Computed values

Q: What does MACE-MPA-0+D3(BJ) (machine-learned potential) give for a neutral oxygen-site vacancy (site 1 of 4) in MgZn2O3 [R3, rhombohedral] (24 atoms per supercell, pure elements as reference)?
A: The E_form is 4.8 eV.

Task: estimate the r2SCAN meta-GGA result for ZrLiSiAs [P4/nmm, tetragonal].
Answer: calculated bandgap energy 0.0 eV